At the HSE06+D3 level, CuGeAsS (R3m) shows a formation energy from the elements of -0.3 eV atom⁻¹.

According to r²SCAN, Ca4Ta2O9 (P-3c1) has a formation energy from the elements of -3.3 eV atom⁻¹.

According to r2SCAN+rVV10, Hf3Ni3Sb4 (I-43d) has a formation energy from the elements of -0.6 eV atom⁻¹.

According to r2SCAN+U, BaSr3Ca4Co4(PO4)8 (P1) has a formation energy from the elements of -2.8 eV atom⁻¹.

At the r2SCAN+rVV10 level, PdSiS3 (C2/m) shows a formation energy from the elements of -0.6 eV atom⁻¹.

At the r²SCAN level, CaRu6P4 (P-6m2) shows a formation energy from the elements of -0.7 eV atom⁻¹.

According to r2SCAN+U+rVV10, nickel metavanadate (NiV2O6) (C2/c) has a formation energy from the elements of -2.1 eV atom⁻¹.

At the r²SCAN level, CaCd7O8 (P-6m2) shows a formation energy from the elements of -1.5 eV atom⁻¹.